Calculated properties

DFT-r2SCAN gives Sb-121 Mossbauer data on Pd6Pt2Sb (space group Immm, no. 71) an isomer shift (IS) at the Sb site relative to InSb of 1.55 mm/s, an e²qQ for Sb of -2.17 mm/s, a principal component of the electric field gradient at the antimony site of 4.94 ×10²¹ V/m² and an asymmetry parameter η of the Sb EFG tensor of 0.36.